tetragonal Rh1 Ti2 in I4/mmm, [001] axis strained by +3%, remaining dimensions unchanged | DFT (r2SCAN) | density of states within about 0.2 eV of the Fermi level 0.442 states/eV per atom | mean Fermi velocity 4.305 10⁵ m/s | energy relative to the unstrained cell 9.935 meV/atom | uniaxial stress, positive in tension 6.728 GPa
rhombohedral C1 Mo1 N1 Zr1 in R3m, at 12 GPa | rSCAN | density of states within about 0.2 eV of the Fermi level 0.344 states/eV per atom | mean Fermi velocity 5.319 10⁵ m/s
MoIr3Ni2 in C2/m | hybrid DFT (HSE06) | density of states within about 0.2 eV of the Fermi level 0.517 states/eV per atom
hexagonal Hf1 Ni6 Zn1 in P-6m2 | hybrid DFT (HSE06) | density of states within about 0.2 eV of the Fermi level 0.239 states/eV per atom | spin polarisation near the Fermi level -8.73 % | largest spin moment on one atom 0.373 μB